DFT results

| Crystal | Space group | Case | Theory | Result |
|---|---|---|---|---|
| tetragonal GeSi4C5 | I-4, no. 82 | [110] axis strained by -3%, remaining dimensions unchanged | DFT-LDA | hole conductivity effective mass (directional harmonic mean) 0.512 m₀; strain energy E_s 14.37 meV/atom; uniaxial stress σ (positive in tension) -15.14 GPa |
| BaSrHf2O6 | I-42m | -1% biaxial strain in the (110) plane | PET-OMAD-S (machine-learned potential) | strain energy E_s 3.287 meV/atom; average in-plane stress (σ_xx + σ_yy)/2 (tensile > 0) -3.854 GPa |